Sc2Pt/diamond (100) stack by r²SCAN with HSE06 band edges (remark: this method failed its lab check) → n-type barrier height 4.07 eV, p-type barrier height 1.23 eV
NiGa/ZnSe (110) stack by r²SCAN with HSE06 band edges (remark: this method failed a lab check: a barrier's change between two contacts on one III–V crystal; this method failed a lab check: a barrier's change between two nitrides or other such compounds on Si or Ge) → n-type barrier height 1.18 eV, p-type barrier height 1.11 eV